r²SCAN gives CaAuGa in Pnma a formation energy of -0.77 eV per atom.
r2SCAN+rVV10 gives monoclinic Bi2ZnO4 in C2/m a formation energy of -1.38 eV per atom.
HSE06 gives orthorhombic BaAg2GeTe4 in I222 a formation energy of -0.64 eV per atom.
r²SCAN gives hexagonal Zr2PbC in P63/mmc a formation energy of -0.80 eV per atom.